First-principles data

Calculations on tetragonal In4AuNi (space group P4/mmm, no. 123) with r2SCAN+rVV10 yield an E_form of -0.25 eV atom⁻¹.
Calculations on trigonal Zn2Au2LaBa (space group P-3m1, no. 164) with HSE06 yield a lowest ω_opt(Γ) (< 0 if imaginary) of 48.22 cm-1.
Calculations on trigonal Nb2Hf2CN3 (space group P-3m1, no. 164) with SevenNet-0 (machine-learned potential) yield a mean atomic volume of 11.6 A^3/atom.
Calculations on orthorhombic AuLaSrS3 (space group Cmcm, no. 63) with LDA yield a theoretical electronic band gap of 1.45 eV.
With r²SCAN, we obtain for tetragonal GaMn2AgSe4 (space group I-42m, no. 121) (in the unit cell of AgCd2GaSe4) a net spin moment of 1.25 μ_B/atom.
Calculations on tetragonal Ba2LiNS (space group P4/mmm, no. 123) with LDA yield a mean atomic volume of 22.8 A^3/atom.
With HSE06, we obtain for tetragonal RuTa3 (space group P4/mmm, no. 123) a D(E) averaged from about 0.2 eV below to about 0.2 eV above EF of 0.297 states/eV per atom and a Fermi velocity averaged over the Fermi surface of 7.292 10⁵ m/s.
Calculations on hexagonal Ru3Sb (space group P6_3/mmc, no. 194) with r2SCAN+D3(BJ)+SOC yield an E_form of 0.22 eV atom⁻¹.